First-principles data

With DFT-r2SCAN, we obtain for ScRe$_{2}$O$_{6}$ [No. 14] a current spin polarization along the optimal direction of 0.0 %, a maximal altermagnetic spin-splitting energy of 0.00 eV and an average altermagnetic spin splitting of 0.000 eV.

With r2SCAN+U, we obtain for BaHoFe$_{4}$O$_{7}$ [No. 5] a current spin polarization along the optimal direction of 0.0 %, a maximal altermagnetic spin-splitting energy of 0.00 eV, an average altermagnetic spin splitting of 0.000 eV and an E(lowest non-altermagnetic order) − E(lowest altermagnetic order) of -125.7 meV per magnetic atom.

With DFT-r2SCAN, we obtain for Sc$_{2}$FeCoC$_{2}$ [No. 132] a current spin polarization along the optimal direction of 0.0 %, a maximal altermagnetic spin-splitting energy of 0.00 eV, an average altermagnetic spin splitting of 0.000 eV and an E(lowest non-altermagnetic order) − E(lowest altermagnetic order) of -49.1 meV per magnetic atom.

With DFT-r2SCAN, we obtain for WFeB [No. 62] a current spin polarization along the optimal direction of 10 %, a maximal altermagnetic spin-splitting energy of 0.50 eV, an average altermagnetic spin splitting of 0.115 eV and an E(lowest non-altermagnetic order) − E(lowest altermagnetic order) of 7.8 meV per magnetic atom.

Calculations on monoclinic cupric fluoride [No. 14] with r2SCAN+rVV10 yield a current spin polarization along the optimal direction of 0.0 %, a maximal altermagnetic spin-splitting energy of 0.00 eV, an average altermagnetic spin splitting of 0.000 eV and an E(lowest non-altermagnetic order) − E(lowest altermagnetic order) of -5.6 meV per magnetic atom.

With r2SCAN+rVV10, we obtain for MnThTe3 [Cmcm] a current spin polarization along the optimal direction of 0.0 %, a maximal altermagnetic spin-splitting energy of 0.00 eV, an average altermagnetic spin splitting of 0.000 eV and an E(lowest non-altermagnetic order) − E(lowest altermagnetic order) of -1.9 meV per magnetic atom.

Calculations on TiBO$_{3}$ (titanium borate) [No. 15] with r2SCAN+U yield a current spin polarization along the optimal direction of 0.0 %, a maximal altermagnetic spin-splitting energy of 0.00 eV, an average altermagnetic spin splitting of 0.000 eV and an E(lowest non-altermagnetic order) − E(lowest altermagnetic order) of -8.0 meV per magnetic atom.

Calculations on β-nickel(II) hydroxide with r2SCAN+U+rVV10 yield a current spin polarization along the optimal direction of 0.0 %, a maximal altermagnetic spin-splitting energy of 0.00 eV and an average altermagnetic spin splitting of 0.000 eV.

Calculations on Y$_{2}$AlCrO$_{6}$ [No. 14] with r2SCAN+U yield a current spin polarization along the optimal direction of 0.0 %, a maximal altermagnetic spin-splitting energy of 0.00 eV, an average altermagnetic spin splitting of 0.000 eV and an E(lowest non-altermagnetic order) − E(lowest altermagnetic order) of -0.6 meV per magnetic atom.

Calculations on Sr2MgIrO6 [Fm-3m] with DFT-r2SCAN yield a current spin polarization along the optimal direction of 0.0 %, a maximal altermagnetic spin-splitting energy of 0.00 eV and an average altermagnetic spin splitting of 0.000 eV.

Calculations on VMoCl6 [F222] with r2SCAN+U+rVV10 yield a current spin polarization along the optimal direction of 0.0 %, a maximal altermagnetic spin-splitting energy of 0.00 eV, an average altermagnetic spin splitting of 0.000 eV and an E(lowest non-altermagnetic order) − E(lowest altermagnetic order) of -0.9 meV per magnetic atom.

Calculations on CsCr$_{2}$F$_{6}$ [No. 2] with r2SCAN+U yield a current spin polarization along the optimal direction of 0.0 %, a maximal altermagnetic spin-splitting energy of 0.00 eV, an average altermagnetic spin splitting of 0.000 eV and an E(lowest non-altermagnetic order) − E(lowest altermagnetic order) of -8.2 meV per magnetic atom.